Calculated properties

When orthorhombic RbK3C4O4 (Amm2) is calculated with HSE12, the theoretical band gap is 3.8 eV.